First-principles data

Task: estimate the an optimally tuned hybrid (PBE-based) result for Mg2SnGeN4 (#7).
Answer: tuned short-range Hartree–Fock exchange fraction 22.9 % and WF spread Ω for the orbital used to tune the hybrid 1.40 Å²

Q: What does an optimally tuned hybrid (PBE-based) give for Ba2WO5 (#1)?
A: The tuned short-range Hartree–Fock exchange fraction is 24.2 % and the WF spread Ω for the orbital used to tune the hybrid is 2.68 Å².

Task: estimate the an optimally tuned hybrid (PBE-based) result for Bi4Si3O12 (I-43d).
Answer: tuned short-range Hartree–Fock exchange fraction 27.5 % and WF spread Ω for the orbital used to tune the hybrid 0.98 Å²

Task: estimate the an optimally tuned hybrid (PBE-based) result for LaSnF7 (#14).
Answer: tuned short-range Hartree–Fock exchange fraction 42.2 % and WF spread Ω for the orbital used to tune the hybrid 0.91 Å²

Task: estimate the an optimally tuned hybrid (PBE-based) result for CsY2CuSe4 (#63).
Answer: tuned short-range Hartree–Fock exchange fraction 38.8 % and WF spread Ω for the orbital used to tune the hybrid 2.74 Å²

Task: estimate the an optimally tuned hybrid (PBE-based) result for LiBaP3O9·3H2O (#2).
Answer: tuned short-range Hartree–Fock exchange fraction 45.4 % and WF spread Ω for the orbital used to tune the hybrid 0.75 Å²

Task: estimate the an optimally tuned hybrid (PBE-based) result for Ba8Bi4O17 (#8).
Answer: tuned short-range Hartree–Fock exchange fraction 20.4 % and WF spread Ω for the orbital used to tune the hybrid 1.48 Å²

Task: estimate the an optimally tuned hybrid (PBE-based) result for hexagonal CsMgCl3 (P63/mmc).
Answer: tuned short-range Hartree–Fock exchange fraction 47.0 % and WF spread Ω for the orbital used to tune the hybrid 1.69 Å²

Q: What does an optimally tuned hybrid (PBE-based) give for TlLa3O6 (#36)?
A: The tuned short-range Hartree–Fock exchange fraction is 23.7 % and the WF spread Ω for the orbital used to tune the hybrid is 1.62 Å².

Q: What does an optimally tuned hybrid (PBE-based) give for Pb3Zr2TiO9 (#156)?
A: The tuned short-range Hartree–Fock exchange fraction is 19.7 % and the WF spread Ω for the orbital used to tune the hybrid is 2.42 Å².

Task: estimate the an optimally tuned hybrid (PBE-based) result for AgCdAlTe3 (#20).
Answer: tuned short-range Hartree–Fock exchange fraction 35.3 % and WF spread Ω for the orbital used to tune the hybrid 3.07 Å²

Q: What does an optimally tuned hybrid (PBE-based) give for rhombohedral YOF (R-3m)?
A: The tuned short-range Hartree–Fock exchange fraction is 27.3 % and the WF spread Ω for the orbital used to tune the hybrid is 2.30 Å².

Task: estimate the an optimally tuned hybrid (PBE-based) result for cubic In2O3.
Answer: tuned short-range Hartree–Fock exchange fraction 22.0 % and WF spread Ω for the orbital used to tune the hybrid 1.40 Å²

Task: estimate the an optimally tuned hybrid (PBE-based) result for CaIn2P2 (#194).
Answer: tuned short-range Hartree–Fock exchange fraction 19.8 % and WF spread Ω for the orbital used to tune the hybrid 3.44 Å²

Q: What does an optimally tuned hybrid (PBE-based) give for Rb3BAs2 (#15)?
A: The tuned short-range Hartree–Fock exchange fraction is 33.1 % and the WF spread Ω for the orbital used to tune the hybrid is 6.88 Å².

Q: What does an optimally tuned hybrid (PBE-based) give for MgGeP2 (I-42d)?
A: The tuned short-range Hartree–Fock exchange fraction is 23.0 % and the WF spread Ω for the orbital used to tune the hybrid is 2.94 Å².

Task: estimate the an optimally tuned hybrid (PBE-based) result for KLi2As (Pmmn).
Answer: tuned short-range Hartree–Fock exchange fraction 34.9 % and WF spread Ω for the orbital used to tune the hybrid 3.33 Å²